Simulation summary

r²SCAN+rVV10 run on GaN(0001) with three Cl for every four top Ga atoms and adsorbed NH2, molecular adsorbate, areal density 0.95 nm⁻² (remark: distant slab atoms move, so it may depend on the cell's size; the slab has an unscreened polarization field) finished: min. d(N–Ga), adsorbate N to surface Ga = 1.93 Å, length of the shortest N-H···Cl H-bond, measured from the adsorbate H atom to the acceptor = 2.38 Å, largest-magnitude change in N-H bond length on adsorption (signed) = -0.010 Å